{"formula": "monoclinic Cu2HgSiSeS3", "sg": "Cm", "xc": "r²SCAN", "theoretical least direct gap [eV]": 0.59}
{"formula": "rhombohedral Sr3ErRhO6", "sg": "R-3c", "xc": "HSE", "remark": "4f levels left out", "theoretical least direct gap [eV]": 4.19}
{"formula": "monoclinic SnO(SO4)", "sg": "C2/c", "xc": "HSE", "theoretical least direct gap [eV]": 5.03}
{"formula": "tetragonal Ag2CdSnTe4", "sg": "I-4", "xc": "HSEsol", "theoretical least direct gap [eV]": 0.77, "theoretical band gap with spin-orbit coupling [eV]": 0.52, "density [g/cm³]": 6.07, "energy above competing phases [meV/atom]": -12}
{"formula": "AgZnInTe3", "sg": "Cm", "xc": "r²SCAN", "theoretical least direct gap [eV]": 0.55}
{"formula": "orthorhombic Cu2CdSiSe2S2", "sg": "Pmn21", "xc": "HSE", "theoretical least direct gap [eV]": 1.84, "density [g/cm³]": 4.82, "energy above competing phases [meV/atom]": 11}
{"formula": "chalcopyrite Ga2AsP", "sg": "I-42d", "xc": "HSE", "theoretical least direct gap [eV]": 2.05, "expt.": "GaP0.5As0.5 (alloy, F-43m): smallest direct gap = 2.04 eV (polycrystal, 1e+17 carriers per cm³, 300 K, electroreflectance)"}
{"formula": "rock salt strontium polonide", "xc": "HSE", "theoretical least direct gap [eV]": 2.34, "theoretical band gap with spin-orbit coupling [eV]": 1.42, "density [g/cm³]": 6.13, "energy above competing phases [meV/atom]": -354, "expt.": "density = 6.3 g/cm³ (halite type)"}
{"formula": "4H-Ba0.5Sr0.5MnO3", "xc": "r2SCAN+U", "theoretical least direct gap [eV]": 2.27, "theoretical band gap with spin-orbit coupling [eV]": 2.27}
{"formula": "SrTiSi2O7", "sg": "Cmcm", "xc": "HSE", "theoretical least direct gap [eV]": 5.82}
{"formula": "monoclinic K2NaTlO3", "sg": "P21/c", "xc": "HSE", "theoretical least direct gap [eV]": 2.66}
{"formula": "orthorhombic Sr3In2P4", "sg": "Pnnm", "xc": "HSE", "theoretical least direct gap [eV]": 1.33}